First-principles data

Q: What does DD-r2SCAN give for an aluminum-on-arsenic antisite (Al_{As}) in zinc blende AlAs (spin magnetic moments of 2 and 1 μB in charge states 0 and -1, respectively) (remark: such values missed their lab check)?
A: The emission width at 0 K (electron capture at charge 0) is 0.18 eV and the emission width at 0 K (hole capture at charge -1) is 0.19 eV.

Task: estimate the r2SCAN+rVV10 result for TDMAT adsorbed on the bare Ta(110) surface (undissociated, 0.81 molecules/nm²).
Answer: net Bader charge on the adsorbate -0.84 e and work function change on adsorption -1.76 eV

Task: estimate the DD-PBE0 on HSE06 geometries result for a nitrogen–niobium defect pair (N_{i}–Nb_{Hf}) in m-HfO2 (charge +1, spin 1/2, about C1 symmetry, nucleus: O with 3 Hf at 2.05 to 2.08 Å and 1 O at 2.36 Å, 3.17 Å from the atom with the most spin) (remark: this charge is never the stable one).
Answer: isotropic ¹⁷O hyperfine coupling a -9.91 MHz, axial ¹⁷O hyperfine coupling b (A∥ = a + 2b) -6.06 MHz, quadrupole coupling eQVzz/h of ¹⁷O -1.21 MHz and net spin on the atom (in its Voronoi cell) 0.033 electrons

Q: What does RPBE on r2SCAN geometries give for Re on Al's site in CuAl2 (space group I4/mcm) (remark: not checked against measurements)?
A: The solution energy (against bulk Re and bulk Al) is 1.18 eV.

Q: What does r2SCAN+rVV10 on rev-vdW-DF2 geometries give for an ordered monolayer of the alcohol C8H18O (R-OH → RO* + H*, R = octyl, H* on a surface anion) on bare (001)-oriented monoclinic ZrO2 surface (remark: not checked against measurements; the surface may rebuild to a lower form; a small difference, which magnifies errors)?
A: The reaction energy per added molecule (on going from 2.48 to 3.73 per nm², negative if favourable) is -2.7 eV.

Q: What does r²SCAN give for a rhodium-on-titanium substitution (Rh_{Ti}) in TaTiN2 (space group I41/amd) (alloy with ordered site occupancies) (remark: not checked against measurements)?
A: The solution energy (against bulk Rh and bulk Ti) is 4.29 eV.

Task: estimate the r²SCAN result for a Zn atom (bonded to 5 O; to 4 O without the defect; 2.48 Å from the defect) at an O vacancy with one H 2.5 Å away (charge +1; as H on metal; the missing O was bonded to 3 Ga; the metals nearest to the vacant site are Ga at 1.8 Å, Ga at 2.2 Å, Ga at 2.3 Å, Zn at 2.8 Å and Ga at 3.1 Å) in amorphous In-Ga-Zn-O (In:Ga:Zn = 1:4:1) (remark: not checked against measurements; a learned potential made the glass; without the cell's charged background, about 0.2 eV higher per unit of positive charge; with the core hole its sign may differ).
Answer: initial-state Zn 1s binding-energy shift (relative to its element's mean in the defect-free film) -0.13 eV and initial-state Zn 1s binding-energy shift (relative to the same atom without the defect) -0.31 eV

Q: What does r²SCAN give for an O atom (bonded to 2 In and 1 Zn; 3.31 Å from the defect) at an O vacancy holding one H (charge -1; as H on metal; the missing O was bonded to 4 In; nearest metals In at 1.7 Å, In at 2.4 Å, In at 2.4 Å, In at 2.8 Å and Zn at 3.4 Å) in amorphous In-Zn oxide (In:Zn = 5:1) (remark: not checked against measurements; a learned potential made the glass; metals trap two of the electrons, and in HSE06 such forms are almost never as stable as charge +1; without the cell's charged background, about 0.2 eV higher per unit of positive charge; with the core hole its sign may differ)?
A: The initial-state O 1s binding-energy shift (relative to its element's mean in the defect-free film) is -0.21 eV and the initial-state O 1s binding-energy shift (relative to the same atom without the defect) is -0.08 eV.

Task: estimate the r²SCAN result for an O atom (neighbours Ga at 1.81 Å (which has 4 O), Ga at 1.86 Å (5 O), In at 2.35 Å (6 O); 2.6 Å from the defect) at interstitial H (charge -1; as H on metal; nearest metals In at 1.8 Å, In at 1.9 Å, In at 2.7 Å, In at 3.0 Å and Zn at 3.2 Å) in amorphous In-Ga-Zn-O (In:Ga:Zn = 3:2:1) (remark: not checked against measurements; a learned potential made the glass; usually not the lowest form at this charge; without the cell's charged background, about 0.2 eV higher per unit of positive charge; with the core hole its sign may differ).
Answer: initial-state O 1s binding-energy shift (relative to its element's mean in the defect-free film) -0.20 eV and initial-state O 1s binding-energy shift (relative to the same atom without the defect) -0.53 eV

Q: What does rev-vdW-DF2//r2SCAN+rVV10 give for the etch step *GaCl + HCl(g) → *GaCl-Cl + H (on 1 As), where Cl is shared with Ga (HCl splitting its H-Cl bond; once the site has reacted with 1 HCl) on unpassivated GaAs(110) surface (lateral cell size: 1.35 nm²) (remark: not checked against measurements; a barrierless path may exist; a higher saddle may lie on the way; a lower path may exist; the molecule first splits at other atoms; the saddle covers only a later part of the step; the saddle covers only part of the step)?
A: The reverse barrier is 0.12 eV.

Q: What does r2SCAN+rVV10 give for the etch step CCl4(g) → CCl3 (on 2 Al) + Cl (on 1 Al), where the CCl3 is held only through its Cl, with no bond from its C to the surface (CCl4 breaking its C-Cl bond) on bare AlN(10-10) (0.93 nm² cell) (remark: charges from the smooth valence density)?
A: The Bader charge of the reacting Al atom at the transition state is 2.40 e, the Bader charge of the reacting N atom at the transition state is -2.22 e, the Bader charge of the reacting C atom at the transition state is 0.41 e and the Bader charge of the reacting Cl atom at the transition state is -0.62 e.

Q: What does HSE06 on r2SCAN geometries give for a Zn atom (bonded to 4 O; to 5 O without the defect; 2.65 Å from the defect) at an O vacancy with one H 3.9 Å away (charge -1; as H on metal; the missing O was bonded to 1 In and 3 Zn; the metals nearest to the vacant site are Zn at 1.5 Å, Zn at 1.7 Å, Zn at 1.8 Å, Zn at 2.6 Å and Zn at 2.9 Å) in amorphous In-Zn oxide (In:Zn = 1:3) (remark: such values missed their lab check; a learned potential made the glass; metals trap two of the electrons, and in HSE06 such forms are almost never as stable as charge +1)?
A: The quadrupole coupling C_Q of ⁶⁷Zn is 19.9 MHz.

Q: What does rev-vdW-DF2 give for diffusion of ruthenium in bulk copper (remark: the same calculation in r2SCAN missed its lab check)?
A: The energy of the substitutional Ru above the most stable state of Ru there is 0.00 eV and the energy of the pair of substitutional Ru and a vacancy on Cu sites above the most stable state of Ru there is 1.09 eV.

Task: estimate the r2SCAN+rVV10 result for the reaction Ge-Se + HF → Ge-F + H-Se of one molecule with one Ge-Se bond in glassy GeSe (at one 2.37 Å bond picked as typical, with the attacked Ge bonded to 2 Se and 2 Ge, and the leaving Se to 2 Ge at an angle of 107° to the bond, before the molecule comes) (remark: a learned potential made the glass).
Answer: Bader charge of the attacked Ge 0.53 e and Bader charge of the leaving Se -0.63 e

Task: estimate the rev-vdW-DF2 result for the surface step C2H4* + O* → CH2CH* + OH* on the (100) face of iridium (remark: this method missed its lab check).
Answer: activation barrier from the separately adsorbed reactants 0.93 eV

Q: What does PBE0-D3(BJ)/SMD//B3LYP-D4 give for aqueous-phase Si–H bond scission by H2O with NH3 assistance in the Si model cluster Si(SiH3)(OH)2-H (extra explicit waters: 3, etchant: 1 M, mechanism: associative) (remark: this method missed its lab check)?
A: The Gibbs energy of the reactant complex relative to the separated reactants (25 °C) is 5.2 kJ/mol, the Gibbs energy of the first transition state relative to the separated reactants (Si-O forms and H transfer, 25 °C) is 44.4 kJ/mol, the Gibbs energy of the intermediate relative to the separated reactants (adduct, 25 °C) is 39.0 kJ/mol, the Gibbs energy of the second transition state relative to the separated reactants (Si-H breaks and H transfer, 25 °C) is 57.5 kJ/mol and the Gibbs energy of the product complex relative to the separated reactants (25 °C) is -71.3 kJ/mol.

Task: estimate the r2SCAN on HSE06 geometries result for a nitrogen–gallium defect pair (N_{O}–Ga_{Hf}) in ordered Hf0.5Zr0.5O2 (space group Pc) (polar orthorhombic phase, Hf and Zr in alternate (001) planes, charge +1, spin 1/2, on the O site with 2 Hf and 1 Zr at a mean 2.11 Å, about C1 symmetry, nucleus: O with 1 N at 1.38 Å, 1 Hf at 2.14 Å and 1 Zr at 2.31 Å, 1.38 Å from the atom with the most spin) (remark: in a test radical the isotropic part was over 25% off the all-electron value).
Answer: isotropic ¹⁷O hyperfine coupling a -21.0 MHz and axial ¹⁷O hyperfine coupling b (A∥ = a + 2b) -22.2 MHz

Task: estimate the HSE06 + one-dimensional multiphonon theory result for a vacancy–nitrogen defect pair (V_{Zn}–N_{O}) in ZnGaInO4 (space group P2/m) (cation-ordered structure, O site coordinated by 2 Ga + 2 Zn, average distance 1.99 Å, total magnetic moment 1 μB for q = +2 and 2 μB for q = +1, metastable configuration for q = +2) (remark: the same atoms are lower as another defect; the carrier changes its orbital on the way; other routes probably dominate; such values missed their lab check badly, and real capture can be far faster).
Answer: direct multiphonon capture cross-section at 300 K (electron capture at charge +2) 1e-15 cm², direct multiphonon capture cross-section at 150 K (electron capture at charge +2) 2.5e-15 cm², direct multiphonon capture cross-section at 450 K (electron capture at charge +2) 5.7e-16 cm², direct multiphonon capture coefficient at 300 K (electron capture at charge +2) 2.3e-08 cm³/s and activation energy of the capture cross-section near 300 K (electron capture at charge +2) -0.04 eV

Q: What does LDA give for As-doped layered hexagonal GaN, held flat, with As on 2.08% of anion sites (variable-cell relaxation to zero stress, Ga48N47As supercell) (remark: not checked against measurements)?
A: The lattice constant a is 3.291 Å and the lattice constant c is 4.747 Å.

Task: estimate the r2SCAN+rVV10 result for a C atom (in a molecule with no bond to the surface; bonded to 3 H and N; one of 10 alike) of intact adsorbed Ta(NMe2)5 on (0001)-oriented β-Si3N4 with surface concentrations of 6.0 × 10¹⁴ NH2/cm² and 6.0 × 10¹⁴ NH/cm² (coverage 0.67 × 10¹⁴ cm⁻²).
Answer: shortest bond length C-H 1.09 Å, longest bond length C-H 1.10 Å, bond length C-N 1.45 Å and height above the adsorbate-free surface's top heavy atom 7.5 Å

Q: What does r²SCAN give for an ordered alloy with Hf on 1 of 16 Mo sites in Mo (space group Im-3m) (neutral Mo15Hf cell of symmetry Pm-3m, in tension along [100], other stresses relaxed)?
A: The distance between the Mo-Mo neighbours that the load stretches most (at 12.5% tensile strain) is 3.688 Å, the distance between the Mo-Mo neighbours that the load stretches most (at 13.4% tensile strain) is 3.733 Å, the distance between the Mo-Mo neighbours that the load stretches most (at 15% tensile strain) is 3.818 Å and the distance between the Mo-Mo neighbours that the load stretches most (at 17.5% tensile strain) is 3.955 Å.

Q: What does binary-encounter-Bethe (BEB) theory on G0W0 levels//ωB97X-D3(BJ) give for gaseous BeBr2 (name: beryllium dibromide) (remark: not checked against measurements)?
A: The electron energy at the peak of the ionization cross section is 60 eV.

Task: estimate the RPBE result for Al substituting for Ta at the (10-11) twin boundary in WC-type TaN (one solute atom per 0.90 nm²) (remark: not checked against measurements).
Answer: Rice-Wang change in the work of separation per solute atom (negative if embrittling) (solute at its most stable site on either fracture surface) -1.38 eV

Q: What does HSE06-D3//r2SCAN+rVV10 give for CH3 on 1 ML H-capped Si(111) (one H atop each top Si) (undissociated, 0.87 molecules/nm²) (remark: not checked against measurements; at best metastable, as a reacted form is lower in r2SCAN+rVV10; a bond of the surface opens)?
A: The adsorption energy (negative if bound) is -0.62 eV.

Task: estimate the r2SCAN+rVV10 with HSE06 band edges + a hydrogenic model with r2SCAN's band mass result for lithium at an interstitial site (Li_{i}) in zinc blende CdTe (dopant-favourable growth limit, μ_Li − μ_Li(elemental) = -1.25 eV) (remark: a lower state may be missing; not checked against measurements).
Answer: formation energy with Fermi level at valence band top (charge 0) 0.81 eV

Q: What does r²SCAN give for an O atom (bonded to 4 In; 2.54 Å from the defect) at an O vacancy (charge +2; the missing O was bonded to 3 In and 1 Zn; nearest metals In at 2.2 Å, Zn at 2.2 Å, In at 2.5 Å, In at 2.5 Å and Zn at 3.2 Å) in amorphous ternary oxide containing indium and zinc in a mole ratio of 1 to 2 (remark: such values missed their lab check; a learned potential made the glass; includes a lasting rearrangement of the glass; the sign means little, as η is near 1)?
A: The quadrupole coupling C_Q of ¹⁷O is -1.60 MHz and the field-gradient asymmetry η is 0.94.

Task: estimate the HSE06 ΔSCF on r2SCAN+rVV10 geometries result for a surface O atom (bonded to 4 Mg, and to Si of the adsorbate; 0.7 Å above the adsorbate-free surface's top heavy atom) beside the adsorbed product of the step Si2Cl6 → SiCl3* + SiCl3* (SiCl3 = trichlorosilyl) on clean MgO(100) slab (coverage 0.71 × 10¹⁴ cm⁻²) (remark: its lab check passed, but had no case like this; the product may have lower forms).
Answer: core-level O 1s binding energy (from the vacuum level of the adsorbate-free surface, calibrated to one measured line) 536.36 eV and core-level O 1s binding-energy shift (relative to the substrate's own line) 2.66 eV

Q: What does PBE0-D3(BJ)//ωB97X-D3(BJ) give for the gas-phase dissociative electron attachment e⁻ + Ti(NMe2)3(OSiH3) → Ti(NMe2)3⁻ + SiH3O (remark: not checked against measurements; a ground state's spin is unsure)?
A: The thermochemical threshold energy at 0 K is 5.14 eV.

Task: estimate the rev-vdW-DF2//r2SCAN+rVV10 result for the reaction La-O-H* + Ti(OMe)4 → La-O-Ti(OMe)3* + MeOH (next cycle's ligand exchange; following O-H* + LaCp3 → O-La(C5H5)2* + CpH and then O-La(C5H5)2* + H2O → O-La(C5H5)(OH)* + CpH and then O-La(C5H5)(OH)* + H2O → O-La(OH)2* + CpH; the grafted La is bonded to two O and two OH of the surface) on α-cristobalite SiO2(101) with 4.9 single silanols per nm² (1.63 nm² cell) (remark: r2SCAN+rVV10 missed its lab check on barriers; the starting surface has a lower form).
Answer: activation barrier (from the adsorbed state) 0.65 eV, transition-state energy (relative to the separated reactants) -1.46 eV, reverse barrier (from the adsorbed products) 0.21 eV and overall barrier (largest rise from any state to a later one, desorption included) 1.10 eV

Q: What does r2SCAN ΔSCF on r2SCAN+rVV10 geometries give for a Mg atom (bonded to 3 C, and to 3 O of the surface) of intact adsorbed MgCp2 on hydroxylated α-Al2O3(0001), with 15.3 bridging OH per nm² (coverage 0.73 per nm²) (remark: not checked against measurements; partly dissociated, with a bond stretched by over 18%)?
A: The core-level Mg 2p3/2 binding-energy shift (relative to Mg bonded to 10 C in gaseous MgCp2) is -2.84 eV, the initial-state part of the Mg 2p3/2 shift (relative to Mg bonded to 10 C in gaseous MgCp2) is -1.82 eV and the final-state (screening) part of the Mg 2p3/2 shift (relative to Mg bonded to 10 C in gaseous MgCp2) is -1.02 eV.

Q: What does ωB97M-V//ωB97X-D3(BJ) give for an intermediate of the gas-phase ligand exchange TaHBr4 + BH3 → TaH2Br3 + BH2Br (singlet, with both the old and the new bonds) (remark: not checked against measurements)?
A: The enthalpy at 298 K relative to the separated reactants is -72.5 kJ/mol.

Task: estimate the r2SCAN+rVV10//rev-vdW-DF2 result for AlH(CH3)2 adsorbed on RuAl(110) exposing both Al and Ru atoms (remark: the same calculation in rev-vdW-DF2 missed its lab check; some starts fell apart, so it may be short-lived; the slab's lower magnetic state isn't used).
Answer: adsorption energy (negative if bound) -3.19 eV and formation energy (against Al(s), CH4(g) and H2(g)) -1.24 eV